DFT results

We ran r2SCAN+rVV10 on the band of the antisymmetric C-H stretch of CH3 bonded to N (the highest in wavenumber of 3 such; 9 modes per cell) at the reacting site after the step Hf(NMe2)4 → Hf(NMe2)3* + NMe2* on Ru(0001), with a quarter layer of O in hcp hollows (2×2) (1.0 nm² cell) (remark: such values missed their lab check in r2SCAN+rVV10; the product may have lower forms) and found that its harmonic wavenumber (intensity-weighted mean) is 3059 cm-1, its anharmonic wavenumber (Morse estimate) is 2927 cm-1 and its harmonic wavenumber with D in place of H is 2264 cm-1. We ran DFT (PBEsol) on the band of the Si-O stretch of OH bonded to Si (mixed with the bend of OH bonded to Si; motion of the slab's own bonds; the lower in wavenumber of 2 such; 2 modes per cell) at the reacting site after the step Hf-O-H* + HfCl4 → Hf-O-HfCl3* + HCl (earlier: HfCl4 binds at O-H and loses Cl as HCl, then H2O replaces the grafted group's Cl with OH, releasing HCl (three times)) on α-cristobalite SiO2(101) with 4.9 single silanols per nm² (1.6 nm² cell) (remark: such values missed their lab check in r2SCAN+rVV10; the product may have lower forms) and found that its harmonic wavenumber (intensity-weighted mean) is 887 cm-1. When the band of the O-H stretch of OH bonded to two Hf (2 modes per cell) at the reacting site before the step O-H* + MoO2Cl2 → O-MoO2Cl* + HCl on amorphous HfO₂ slab bearing 6.7 OH per square nanometer of surface (A_cell = 1.2 nm²) is calculated with r2SCAN+rVV10 (remark: such values missed their lab check in r2SCAN+rVV10; one small patch, and a learned potential made the glass), the harmonic wavenumber (intensity-weighted mean) is 3814 cm-1, the anharmonic wavenumber (Morse estimate) is 3627 cm-1 and the harmonic wavenumber with D in place of H is 2777 cm-1. We ran rev-vdW-DF2 on the band of the Hf-P stretch of P bonded to Hf and three In (mixed with the symmetric Hf-Cl stretch of Cl bonded to Hf and In; motion of the slab's own bonds; one mode per cell) at the reacting site after the step HfCl4 → HfCl3* + Cl* on clean InP(110) slab (A_cell = 1.5 nm²) (remark: the product may have lower forms) and found that its harmonic wavenumber is 355 cm-1. We ran DFT (r2SCAN) on B incorporated on the Ga sublattice adjacent to Mn incorporated on the Ga sublattice in wurtzite gallium mononitride in P6₃mc (charge 0, C1 symmetry, local vibrational mode: the 4th highest of 9, mostly of atoms other than the defect's B, in a phonon gap) (remark: its lab check passed, but had no case like this) and found that its harmonic wavenumber is 511 cm-1 and its harmonic wavenumber (¹⁰B in place of ¹¹B at the defect's B) is 512 cm-1. When the band of the antisymmetric Ga-C stretch of CH3 bonded to Ga (one mode per cell) at the reacting site before the step O-GaMe2* + H2O → O-GaMe(OH)* + CH4 (earlier: GaMe3 binds at O-H and loses Me as CH4) on amorphous InGaZnO₄ slab bearing 6.9 OH per square nanometer of surface (A_cell = 1.2 nm²) is calculated with DFT (PBEsol) (remark: such values missed their lab check in r2SCAN+rVV10; one small patch, and a learned potential made the glass; noisy force constants), the harmonic wavenumber is 589 cm-1. We ran DFT (PBEsol) on the band of the bend of CH bonded to two C and Ru (mixed with the C-C stretch of CH bonded to two C and Ru; the highest in wavenumber of 4 such; 2 modes per cell) at the reacting site after the step N-H* + RuCp2 → N-Ru(C5H5)* + CpH on β-Si₃N₄(0001) surface terminated with 6.0 NH₂ and 6.0 NH per nm² (A_cell = 1.5 nm²) (remark: such values missed their lab check in r2SCAN+rVV10; the product may have lower forms) and found that its harmonic wavenumber (intensity-weighted mean) is 1384 cm-1. We ran r2SCAN+rVV10 on the band of the skeletal bend at Si bonded to C, two O and Si (mixed with the Si-Si stretch of Si bonded to C, two O and Si; the highest in wavenumber of 3 such; one mode per cell) at the reacting site after the step Si-H* + SiPh(OMe)3 → Si-SiPh(OMe)2* + MeOH on Si(100)-(2×1), with one H on each dimer atom (1.2 nm² cell) (remark: the product may have lower forms) and found that its harmonic wavenumber is 546 cm-1 and its harmonic wavenumber with D in place of H is 526 cm-1. When the band of the skeletal bend at C bonded to three C and Ru (the higher in wavenumber of 2 such; 2 modes per cell) at the reacting site after the step Ru(EtCp)2 → C14H17Ru* + H* (Ru(EtCp)2 dissociates at a C-H bond of an ethyl's CH3) on pristine Ir(111) (A_cell = 1.0 nm²) is calculated with DFT (PBEsol) (remark: such values missed their lab check in r2SCAN+rVV10; the product may have lower forms), the harmonic wavenumber (intensity-weighted mean) is 655 cm-1. We ran DFT (PBEsol) on the band of the antisymmetric Si-H stretch of SiH3 bonded to Ge (2 modes per cell) at the reacting site after the step SiH4(g) → SiH3* + H* (at the two atoms of one dimer (bare Ge and bare Ge)) on Ge(001)-(2×1) surface terminated with chlorine except at the reaction site (A_cell = 2.6 nm²) (remark: the product may have lower forms) and found that its harmonic wavenumber (intensity-weighted mean) is 2186 cm-1. We ran RPBE at r2SCAN's lattice on a C antisite on the Si site adjacent to vanadium incorporated on the Si sublattice in 4H-carborundum in P6₃mc (4H polytype, charge +1, Cs symmetry, local vibrational mode: the highest of 6 found about its light atoms, mostly of atoms other than the defect's C, in a phonon gap) (remark: its lab check passed, but had no case like this; the defect has a further local mode, which wasn't calculated) and found that its harmonic wavenumber is 703 cm-1. We ran r2SCAN+rVV10 on the band of the antisymmetric deformation of CH3 bonded to N (mixed with the antisymmetric deformation of CH3 bonded to Si; 4 modes per cell) at the reacting site before the step O-H* + O-SiMe2(NMe2)* → (O)2SiMe2* + HNMe2 (earlier: SiMe2(NMe2)2 binds at O-H and loses NMe2 as HNMe2) on hydroxylated α-Al2O3(0001), with 15.3 bridging OH per nm² (1.4 nm² cell) (remark: such values missed their lab check in r2SCAN+rVV10) and found that its harmonic wavenumber (intensity-weighted mean) is 1492 cm-1 and its harmonic wavenumber with D in place of H is 1073 cm-1.